Simulation summary

compound	system	functional	remark	E$_{vac}$ − E$_{CBM}$ [eV]
MoWSSe$_3$	sheet	MS0	doubtful	4.09